Computed values

r2SCAN ΔSCF on HSE06 geometries run on amorphous HfO2 on amorphous SiO2, Hf atom (bonded to 6 O at 1.92 to 2.58 Å; 2.2 Å from the defect's centre; 4.7 Å into the amorphous HfO2 from the other interface) at an O vacancy (charge +2; 5.5 Å into the amorphous HfO2 from the interface) in a stack (remark: atoms' shifts narrowly missed their lab check; one small model of the interface; the frozen core made Hf's shifts 21% too large in test molecules) finished: core-level Hf 4f binding-energy shift (relative to the same atom without the defect) = 0.61 eV
PBEsol ΔSCF on r2SCAN geometries run on monoclinic HfO2 (P21/c), S on O's site next to Ta on Hf's site, charge +1, on the O site with 3 Hf at 2.04 to 2.14 Å, atom: Hf with 6 O at 2.03 to 2.25 Å and 1 S at 2.55 Å, 2.6 Å from the defect (remark: such values missed their lab check, which had only other elements; the frozen core may make Hf's shifts 10 to 20% too large) finished: core-level Hf 4f binding-energy shift (relative to the perfect crystal) = 0.13 eV